DFT results

Formula & Case & Functional & Remark & Result \\
\hline
low-density a-InGaZnO$_4$ model with ρ = 5.24 g·cm⁻³ & O atom (neighbours Ga at 1.85 Å (which has 4 O), Zn at 1.87 Å (3 O), Zn at 1.99 Å (4 O)), undefected host, quenched structure no. 3, broadening width 1 eV, energies corrected to reproduce the experimental peak in ZnO & r2SCAN with half a core hole & such values missed their lab check; a learned potential made the glass & X-ray absorption onset E$_{onset}$ at the O K edge (0.25 Mb criterion) 532.11 eV; absorption-weighted mean photon energy ⟨E⟩ at the O K edge from 528 to 548 eV 538.98 eV; position of the 1st of 2 absorption peaks at the O K edge 535.5 eV; hν at the 2nd of 2 O K-edge absorption maxima 538.9 eV \\
amorphous SiO$_2$ surface bearing 4.1 OH groups per nm² & reaction O-H* + AlMe2(OiPr) → O-AlMe2* + iPrOH (AlMe2(OiPr) = isopropoxodimethylaluminium), 1.45 nm² surface unit cell, gas-phase pressure of 10 Pa & transition-state theory on optB88-vdW//r2SCAN+rVV10 & not checked against measurements; an upper limit; one patch of a glass that a learned potential made; the slab has a lower form & Arrhenius activation energy of the gaseous product's desorption step, 250 °C 0.83 eV; decadic logarithm of the rate constant for release of the gaseous product from the surface in s⁻¹ at 250 °C 9.0 \\